Calculated properties

formula	space group	case	functional	mean distance from Be to 3 P neighbours (for the defect's Be, 64-site cell, one k-point) [Å]	mean distance from O to 3 In neighbours (for the defect's O, 64-site cell, one k-point) [Å]
cubic indium monophosphide	F$\bar{4}$3m	complex formed by oxygen on the phosphorus site and beryllium on the indium site, q = 0, C3v	RPBE at r²SCAN's lattice	2.146	2.210